{"compound": "LaGa6", "space_group": "P4/mmm, tetragonal", "method": "DFT (r2SCAN)", "atomic volume [Å3/atom]": 20.3}
{"compound": "antifluorite K2Te", "method": "hybrid DFT (HSE06)", "calculated electronic band gap [eV]": 2.92}